Computed values

| crystal | symmetry | case | theory | remark | specific surface energy [J/m^2] | experimental value |
|---|---|---|---|---|---|---|
| (010) NbAlO4 surface | Cmmm | 9.9 Å film | MACE-MPA-0 (machine-learned potential) | - | 0.42 | - |
| (10-11) CuAu4 surface | R-3m | 5.0 Å film | GGA-PBEsol | doubtful: it includes the strain energy of another functional's geometry | 1.49 | Cu0.2Au0.8 (alloy): mean surface energy 1.14 J/m² (1123 K) |
| VCoNiSi6 | I4mm | (100) surface, 7.2 Å film | r²SCAN | doubtful: it includes the strain energy of another functional's geometry | 1.64 | - |
| (001) ZrS2 surface | P21/c | 9.3 Å film | GGA-PBEsol | - | 0.91 | - |
| (100) Cu4Co surface | C2/m | 14.6 Å film | SevenNet-0 (machine-learned potential) | - | 1.50 | - |
| (11-20) alpha-AlLiO2 surface | R-3m | 7.0 Å film | GGA-PBE | doubtful: it includes the strain energy of another functional's geometry | 2.04 | - |
| (11-20) Zn3CdO4 surface | P3m1 | 8.2 Å film | GGA-PBEsol | - | 0.85 | - |
| (001) SnRh surface | P213 | 5.1 Å film | r²SCAN | - | 1.05 | - |
| (001) Cd2Au3 surface | C2/m | 9.5 Å film | GGA-PBEsol | - | 0.98 | - |
| (010) Al2Mg surface | Cmmm | 6.3 Å film | PET-OMat-S (machine-learned potential) | - | 0.73 | - |
| hcp Al | P63/mmc | (0001) surface, 7.0 Å film | GGA-PBEsol | doubtful: it includes the strain energy of another functional's geometry | 0.87 | Al (fcc, Fm-3m): mean surface energy 1.169 J/m² (polycrystal, ultrasonic measurement) |
| ZrHfO4 | I-4m2 | (100) surface, 6.0 Å film | MACE-MPA-0 (machine-learned potential) | - | 0.89 | - |
| FeTeS | P21/c | (010) surface, 5.9 Å film | BLYP | doubtful: it includes the strain energy of another functional's geometry | 0.06 | - |
| (110) chalcopyrite SnCdP2 surface | I-42d | 8.3 Å film | optB88-vdW | - | 0.73 | - |
| (100) AlScO3 surface | C2/m | 12.3 Å film | SevenNet-l3i5 (machine-learned potential) | - | 0.55 | - |
| argutite (GeO2) | - | (001) face, 5.8 Å film | MACE-MPA-0 (machine-learned potential) | - | 0.89 | - |
| (100) PdSeS surface | Pca21 | 5.7 Å film | GGA-PBE | doubtful: it includes the strain energy of another functional's geometry | 0.62 | - |
| (001) WGe2 surface | I4/mmm | 16.4 Å film | GGA-PBE | doubtful: it includes the strain energy of another functional's geometry | 1.45 | - |
| (0001) Ga surface | R-3m | 18.4 Å film | r²SCAN | - | 0.94 | Ga (Cmce): mean surface energy 0.77 J/m² (293 K) |
| (010) MoW surface | Cmmm | 6.7 Å film | EAM (force field) | - | 2.36 | - |
| Ge2SiN4 | P21/m | (010) surface, 7.6 Å film | MACE-MPA-0 (machine-learned potential) | - | 2.01 | - |
| (001) KSbS2 surface | C2/c | 11.9 Å film | GGA-PBEsol | - | 0.22 | - |
| (100) Co2GeSi surface | P21 | 9.1 Å film | MACE-MPA-0 (machine-learned potential) | - | 1.43 | - |
| (010) ZnAsS surface | Pnma | 5.5 Å film | r²SCAN | - | 0.51 | - |